Calculated properties

We ran PBEsol on HSE06 geometries on a C–Lu defect pair (CO–LuHf) in monoclinic HfO₂ (charge +2, spin 1/2, on the O site with 3 Hf at a mean 2.08 Å, about C1 symmetry, nucleus: Hf with 6 O at 2.03 to 2.28 Å and 1 C at 2.50 Å, 2.5 Å from the atom with the most spin) (remark: the isotropic part lacks core polarization) and found that its isotropic ¹⁷⁷Hf hyperfine coupling a is 63.4 MHz and its axial ¹⁷⁷Hf hyperfine coupling b (A∥ = a + 2b) is 6.58 MHz.